Simulation summary

Crystal  Space group  System  Method  Remark  Result
Ti2HfBaO7  Imma, no. 74  at 8 gigapascals  r2SCAN+rVV10  doubtful: the result may have an error that comes from the set-up or the analysis  conduction-band effective mass 0.92 m0
Bi2SnPb  R3m, no. 160  at 2 gigapascals  r²SCAN  -  density of states N(E) averaged over approximately E_F ± 0.2 eV 0.479 states/eV per atom; mean Fermi velocity ⟨v_F⟩ 10.77 10⁵ m/s
Sn2Cu3La  P6/mmm, no. 191  -  PET-OMat-S (machine-learned potential)  -  polycrystalline shear modulus in the Voigt-Reuss-Hill approximation 26.27 GPa; Young's modulus (Voigt–Reuss–Hill average) 70.60 GPa; elastic constant C11 98.63 GPa; elastic constant C12 59.45 GPa; elastic constant C13 58.29 GPa; elastic constant C33 136.4 GPa
PdNiGeSi  P4mm  -  SevenNet-0 (machine-learned potential)  -  mean atomic volume 13.9 Å³/atom
Al3GaY2N6  Cm, no. 8  -  GGA-PBEsol  -  conduction-band effective mass 0.29 m0
hafnium mononitride  F-43m, no. 216  -  GGA-PBE  doubtful  mean Fermi velocity ⟨v_F⟩ 7.517 10⁵ m/s
Ga2AlP3  Imm2  on the lattice of Ga2AlAs3  GGA-PBE  -  average nearest-neighbor distance ⟨d_NN⟩ 2.482 Å; ⟨d⟩ from the P site to its 4 NNs 2.488 Å
Ge3Si11  Imm2  +3% uniaxial strain along [100]  r²SCAN  -  mean atomic volume 21.0 Å³/atom